Computed values

| crystal | system | functional | remark | log10(r_net / s⁻¹) per site at 150 °C, competing reactions neglected | log10(r_net / s⁻¹) per site at 250 °C, competing reactions neglected | log10(r_net / s⁻¹) per site at 350 °C, competing reactions neglected |
|---|---|---|---|---|---|---|
| Ru (0001), bare | reaction Hf(NMe2)4 → C8H23HfN4* + H* (by C-H scission; Hf(NMe2)4 = tetrakis(dimethylamido)hafnium) at a full inhibitor layer of iodoethane (bound by EtI → C2H4* + I* + ½ H2; 2.5 per nm²), 1.57 nm² supercell, gas pressure 10 Pa | transition-state theory on optB88-vdW//r2SCAN+rVV10 | not checked against measurements; assumes that the H is carried off; with estimated vibrations | -2.5 | -3.4 | -3.9 |